r2SCAN on HSE06 geometries predicts that Ca_Al-Si_Al in AlN (aluminum nitride) (charge +1, spin 1/2, about C1 symmetry, nucleus: Al with 4 N at 1.86 to 1.90 Å, 1.9 Å from the atom with the most spin, the lower in isotropic coupling's size of 2 such) (remark: the isotropic part lacks core polarization) has an isotropic ²⁷Al hyperfine coupling a of -25.9 MHz and an axial ²⁷Al hyperfine coupling b (A∥ = a + 2b) of 0.53 MHz.
r2SCAN on HSE06 geometries gives Mg_Al-H_i in theta-Al2O3 (charge +1, spin 1/2, on the Al site with 6 O at a mean 1.93 Å, about C1 symmetry, nucleus: Al with 4 O at 1.73 to 1.83 Å, 1.83 Å from the atom with the most spin) (remark: HSE06, which gave the structure, may spread the hole too far; the isotropic part lacks core polarization) an isotropic ²⁷Al hyperfine coupling a of -19.1 MHz and an axial ²⁷Al hyperfine coupling b (A∥ = a + 2b) of 0.78 MHz.